Pb2ZrTiO6 [I4mm], electrons; HSE06 with spin–orbit coupling; (PF/τ)_max (300 K) 6.6 ×10¹⁰ W/(m K² s); (PF/τ)_max (600 K) 21 ×10¹⁰ W/(m K² s); (PF/τ)_max (900 K) 37 ×10¹⁰ W/(m K² s)
monoclinic La2Ti2O5Se2 [C2/m], electrons in the conduction band; HSE06 with spin–orbit coupling; (PF/τ)_max (600 K) 16 ×10¹⁰ W/(m K² s)
CaAl4Si2O10(OH)2 [Cc], electrons; HSE06 with spin–orbit coupling; (PF/τ)_max (300 K) 2.8 ×10¹⁰ W/(m K² s); (PF/τ)_max (600 K) 7.4 ×10¹⁰ W/(m K² s); (PF/τ)_max (900 K) 13 ×10¹⁰ W/(m K² s)
orthorhombic Ba4AsPO [Cmcm], p-type carriers; r2SCAN with spin–orbit coupling (remark: The undoped crystal's own electrons and holes change the coefficient by 10 μV/K or more up to 10¹⁸ per cm³ at 900 K, and the second set's often at heavier doping and lower temperature too. Those values hang on the gap, and on giving electrons and holes the same relaxation time. r2SCAN usually makes a gap too narrow. HSE06 gives these bands a gap of 1.19 eV); (PF/τ)_max (900 K) 39 ×10¹⁰ W/(m K² s)
trigonal WMoSe4 [P-3m1], electrons in the conduction band; HSE06 with spin–orbit coupling; (PF/τ)_max (300 K) 17 ×10¹⁰ W/(m K² s); (PF/τ)_max (600 K) 39 ×10¹⁰ W/(m K² s); (PF/τ)_max (900 K) 60 ×10¹⁰ W/(m K² s)
Mg2TeS [I-42d], electrons; HSE06 with spin–orbit coupling; (PF/τ)_max (300 K) 6.5 ×10¹⁰ W/(m K² s); (PF/τ)_max (600 K) 22 ×10¹⁰ W/(m K² s); (PF/τ)_max (900 K) 41 ×10¹⁰ W/(m K² s)
Ca4Ta2O9 [P-3c1], electrons; r2SCAN with spin–orbit coupling (remark: The electrons are so heavy that they may hop rather than move in bands, which the calculation assumes); (PF/τ)_max (300 K) 8.5 ×10¹⁰ W/(m K² s); (PF/τ)_max (600 K) 9.9 ×10¹⁰ W/(m K² s); (PF/τ)_max (900 K) 9.4 ×10¹⁰ W/(m K² s)
cubic rubidium hexachloroplumbate(IV) (Rb2PbCl6) [Fm-3m], p-type carriers; HSE06 with spin–orbit coupling; (PF/τ)_max (300 K) 23 ×10¹⁰ W/(m K² s); (PF/τ)_max (600 K) 37 ×10¹⁰ W/(m K² s); (PF/τ)_max (900 K) 44 ×10¹⁰ W/(m K² s)
monoclinic metaboric acid (HBO2) [P2_1/c], p-type carriers; r2SCAN with spin–orbit coupling (remark: The holes are so heavy that they may hop rather than move in bands, which the calculation assumes); (PF/τ)_max (300 K) 6.8 ×10¹⁰ W/(m K² s); (PF/τ)_max (600 K) 7.0 ×10¹⁰ W/(m K² s); (PF/τ)_max (900 K) 7.1 ×10¹⁰ W/(m K² s)
orthorhombic hafnium diphosphide (HfP2) [Pnma], electrons in the conduction band; r2SCAN with spin–orbit coupling (remark: The undoped crystal's own electrons and holes change the coefficient by 10 μV/K or more up to 10²¹ per cm³ at 300 K, up to 10²¹ at 600 K and up to 10²¹ at 900 K, and the second set's often at heavier doping and lower temperature too. Those values, of which some even have their sign reversed, hang on the overlap, and on giving electrons and holes the same relaxation time. r2SCAN can close a real gap. HSE06 gives these bands no gap); (PF/τ)_max (300 K) 0.53 ×10¹⁰ W/(m K² s)
LuN [Fm-3m], holes; HSE06 with spin–orbit coupling; maximum S²σ/τ at 300 K for abs(S) ≥ 100 μV/K 6.1 ×10¹⁰ W/(m K² s); maximum S²σ/τ at 600 K for abs(S) ≥ 100 μV/K 26 ×10¹⁰ W/(m K² s)
monoclinic potassium chloroaurate (KAuCl4) [P2_1/c], electrons in the conduction band; HSE06 with spin–orbit coupling; (PF/τ)_max (900 K) 19 ×10¹⁰ W/(m K² s)
Hg4CdS5 [P3m1], electrons; r2SCAN with spin–orbit coupling (remark: The undoped crystal's own electrons and holes change the coefficient by 10 μV/K or more up to 10¹⁸ per cm³ at 600 K and up to 10¹⁹ at 900 K, and the second set's often at heavier doping and lower temperature too. Those values hang on the gap, and on giving electrons and holes the same relaxation time. r2SCAN usually makes a gap too narrow); maximum S²σ/τ at 300 K for abs(S) ≥ 100 μV/K 0.58 ×10¹⁰ W/(m K² s); maximum S²σ/τ at 600 K for abs(S) ≥ 100 μV/K 1.6 ×10¹⁰ W/(m K² s)
rhombohedral LaSb5O12 [R-3m], p-type carriers; HSE06 with spin–orbit coupling; (PF/τ)_max (300 K) 20 ×10¹⁰ W/(m K² s); (PF/τ)_max (600 K) 36 ×10¹⁰ W/(m K² s); (PF/τ)_max (900 K) 42 ×10¹⁰ W/(m K² s)
rhombohedral Sb8Te9 [R-3m], p-type carriers; HSE06 with spin–orbit coupling; (PF/τ)_max (300 K) 4.5 ×10¹⁰ W/(m K² s); (PF/τ)_max (600 K) 9.0 ×10¹⁰ W/(m K² s)
tetragonal Sr2Ca2Bi2Se [I4/mmm], electrons in the conduction band; r2SCAN with spin–orbit coupling (remark: The undoped crystal's own electrons and holes change the coefficient by 10 μV/K or more up to 10¹⁸ per cm³ at 900 K, and the second set's often at heavier doping and lower temperature too. Those values hang on the gap, and on giving electrons and holes the same relaxation time. r2SCAN usually makes a gap too narrow. HSE06 gives these bands a gap of 0.48 eV); maximum S²σ/τ at 600 K for abs(S) ≥ 100 μV/K 15 ×10¹⁰ W/(m K² s)